Computed values

PBEsol+D3(BJ) predicts that Mg2PbS3 (No. 164) (+1% equibiaxial strain in (0001)) has a strain energy of 1.438 meV atom⁻¹ and a mean in-plane stress σ∥ (positive = tensile) of 1.244 GPa.
r2SCAN+SOC predicts that Si3Ge7 (R3m) (+2% biaxial strain in the (0001) plane, other dimensions held) has a strain energy of 10.76 meV atom⁻¹ and a mean in-plane stress σ∥ (positive = tensile) of 3.747 GPa.
LDA predicts that Cu4SnSiS6 (Cm) (-3.6% biaxial strain in the (001) plane, other dimensions held) has a strain energy of 32.20 meV atom⁻¹ and a mean in-plane stress σ∥ (positive = tensile) of -8.701 GPa.
LDA predicts that rock-salt tin telluride (+2% equibiaxial strain in (111)) has a strain energy of 5.664 meV atom⁻¹ and a mean in-plane stress σ∥ (positive = tensile) of 1.460 GPa.
vdW-DF-C09 gives Al3NPAs (Imm2) (-0.5% uniaxial strain along [010]) a strain energy of 0.182 meV atom⁻¹ and a uniaxial tensile stress (negative in compression) of -0.674 GPa.
r2SCAN+rVV10 gives PoGa2S4 (No. 87) (+2.4% equibiaxial strain in (001)) a strain energy of 3.800 meV atom⁻¹ and a mean in-plane stress σ∥ (positive = tensile) of 1.000 GPa.
Tersoff (force field) gives Ge2Si (No. 164) (+0.75% equibiaxial strain in (0001)) a strain energy of 1.471 meV atom⁻¹ and a mean in-plane stress σ∥ (positive = tensile) of 1.430 GPa.
MEAM (force field) predicts that B2 CoAl (Pm-3m) (+3% shear strain between [001] and [110]) has a strain energy of 4.585 meV atom⁻¹ and a shear stress σs of 4.203 GPa.
HSE12s gives ordered CdSn0.5Si0.5As2 (No. 121) (+3.6% [100] uniaxial strain, lateral dimensions fixed) a strain energy of 8.766 meV atom⁻¹ and a uniaxial tensile stress (negative in compression) of 2.955 GPa.
GGA-PBEsol predicts that LaY3Pd4O10 (No. 6) (+1.2% equibiaxial strain in (001)) has a strain energy of 2.572 meV atom⁻¹ and a mean in-plane stress σ∥ (positive = tensile) of 2.661 GPa.
HSE12 predicts that CaFe2Si2 (I4/mmm) (-1% uniaxial strain along [100]) (remark: doubtful) has a strain energy of 0.689 meV atom⁻¹ and a uniaxial tensile stress (negative in compression) of -1.291 GPa.
r2SCAN+rVV10 gives ordered GaTe0.25S0.75 (No. 156) (-2.25% equibiaxial strain in (0001)) a strain energy of 10.99 meV atom⁻¹ and a mean in-plane stress σ∥ (positive = tensile) of -3.414 GPa.
GGA-PBEsol gives Tl2HgSiSe4 (No. 121) ([110], [001] shear strain component = +1.2%) a strain energy of 0.098 meV atom⁻¹ and a shear stress σs of 0.100 GPa.
PET-OMat-S+D3(BJ) (machine-learned potential) gives ordered Mg0.8Zn0.2O (No. 139) (-1.2% equibiaxial strain in (001)) a strain energy of 2.841 meV atom⁻¹ and a mean in-plane stress σ∥ (positive = tensile) of -4.123 GPa.
GGA-PBEsol gives GeSiC2 (R3m) (-0.5% uniaxial strain along [0001]) a strain energy of 0.430 meV atom⁻¹ and a uniaxial tensile stress (negative in compression) of -2.305 GPa.
rVV10 gives YTeBr (No. 59) (+2% equibiaxial strain in (001)) a strain energy of 7.067 meV atom⁻¹ and a mean in-plane stress σ∥ (positive = tensile) of 1.557 GPa.
r²SCAN predicts that HgZn4Se2Te3 (R3m) (-1.2% uniaxial strain along [11-20]) has a strain energy of 0.764 meV atom⁻¹ and a uniaxial tensile stress (negative in compression) of -0.748 GPa.
LDA gives KNbO3 (Amm2) (+1.12% shear strain between [001] and [100]) a strain energy of 0.464 meV atom⁻¹ and a shear stress σs of 1.054 GPa.
SevenNet-l3i5 (machine-learned potential) gives Rh2In2Sn (No. 164) (+1.5% equibiaxial strain in (0001)) a strain energy of 3.934 meV atom⁻¹ and a mean in-plane stress σ∥ (positive = tensile) of 2.098 GPa.
GGA-PBEsol predicts that Na2SnTeO6 (No. 146) (-2% axial strain in the [0001] direction) has a strain energy of 1.341 meV atom⁻¹ and a uniaxial tensile stress (negative in compression) of -1.644 GPa.
GGA-PBEsol gives Ba4SbICl4 (No. 8) (+1% axial strain in the [010] direction) a strain energy of 0.307 meV atom⁻¹ and a uniaxial tensile stress (negative in compression) of 0.265 GPa.
rVV10 gives Cu2SnCl6 (No. 146) (+3% equibiaxial strain in (0001)) a strain energy of 6.971 meV atom⁻¹ and a mean in-plane stress σ∥ (positive = tensile) of 1.486 GPa.
r2SCAN+D4 gives AgSeO3 (No. 11) (+3% equibiaxial strain in (001)) a strain energy of 9.184 meV atom⁻¹ and a mean in-plane stress σ∥ (positive = tensile) of 3.792 GPa.
PET-OMAD-S (machine-learned potential) gives 4H-SiC (P63mc) (-1% biaxial strain in the (11-20) plane) a strain energy of 3.470 meV atom⁻¹ and a mean in-plane stress σ∥ (positive = tensile) of -5.427 GPa.
GGA-PBEsol predicts that ordered Mg0.4Cd0.6Se (No. 119) ((001)-plane biaxial strain: +1%, cell clamped out of plane) has a strain energy of 1.785 meV atom⁻¹ and a mean in-plane stress σ∥ (positive = tensile) of 1.026 GPa.
GGA-PBEsol predicts that Li2CdSnS4 (No. 121) (-3% equibiaxial strain in (001)) has a strain energy of 7.386 meV atom⁻¹ and a mean in-plane stress σ∥ (positive = tensile) of -1.834 GPa.
r²SCAN gives In4Ga2As3Sb3 (No. 156) (-1% axial strain in the [1-100] direction) a strain energy of 0.657 meV atom⁻¹ and a uniaxial tensile stress (negative in compression) of -0.701 GPa.
MACE-MPA-0 (machine-learned potential) predicts that LaCu2BiO2Se2 (No. 99) ((100)-plane biaxial strain: +1.5%, cell clamped out of plane) has a strain energy of 3.828 meV atom⁻¹ and a mean in-plane stress σ∥ (positive = tensile) of 2.146 GPa.
MACE-MPA-0 (machine-learned potential) gives BaAu2Sn2 (No. 139) ([110], [001] shear strain component = +4.5%) a strain energy of 3.909 meV atom⁻¹ and a shear stress σs of 1.016 GPa.
LDA gives MgScNO (No. 123) (+1.2% axial strain in the [001] direction) a strain energy of 1.413 meV atom⁻¹ and a uniaxial tensile stress (negative in compression) of 3.833 GPa.
r²SCAN predicts that wurtzite cadmium selenide (+1.6% equibiaxial strain in (11-20)) has a strain energy of 2.922 meV atom⁻¹ and a mean in-plane stress σ∥ (positive = tensile) of 1.151 GPa.
HSE06 gives Pb4SnSe2Te3 (No. 160) ((0001)-plane biaxial strain: -4.5%, cell clamped out of plane) a strain energy of 45.66 meV atom⁻¹ and a mean in-plane stress σ∥ (positive = tensile) of -5.576 GPa.